DFT results

r2SCAN gives a Ga atom (bonded to 4 O; 3.72 Å from the defect) at interstitial H (charge -1; as H on metal; nearest metals Zn at 1.8 Å, In at 1.9 Å, Ga at 2.6 Å, Zn at 2.7 Å and Ga at 3.4 Å) in amorphous InGaZnO4 of low density (5.53 g/cm³) (remark: not checked against measurements; a learned potential made the glass; usually not the lowest form at this charge; without the cell's charged background, about 0.2 eV higher per unit of positive charge; with the core hole its sign may differ) an initial-state Ga 1s binding-energy shift (relative to its element's mean in the defect-free film) of 0.15 eV and an initial-state Ga 1s binding-energy shift (relative to the same atom without the defect) of -0.13 eV.